{"compound": "clean NiSi(010) surface (indexed in Pnma with b as the shortest axis)", "system": "Cl atom (bonded to Mo) of intact adsorbed MoCl5, coverage 0.89 per nm²", "method": "r2SCAN ΔSCF on r2SCAN+rVV10 geometries", "remark": "its lab check passed, but had no case like this; the thin slab distorts; the surface is metastable, as it has a lower form; partly dissociated, with a bond stretched by over 18%; at best metastable, as a reacted form is lower; a charge-transfer final state, so the main line may lie higher", "core-level Cl 2p3/2 binding energy (from the Fermi level, calibrated to one measured line) [eV]": 197.62}